GGA-PBEsol gives aluminum diffusion along the Σ5 (210)[001] symmetric tilt grain boundary in fcc rhodium (remark: the same calculation in r2SCAN missed its lab check) an energy of substitutional Al above the most favourable Al configuration there of 0.00 eV, a substitutional aluminum–rhodium vacancy pair energy relative to the most stable aluminum state there of 1.25 eV and a relative energy of the Al interstitial or interstitialcy, referenced to the most stable Al state there of 0.59 eV.